Simulation summary

MgO (Fm-3m), (001) surface, 12.7 Å film; DFT-r2SCAN; electron affinity 1.25 eV [experiment: MgO (rocksalt, Fm-3m): electron affinity = 0.85 eV (300 K)]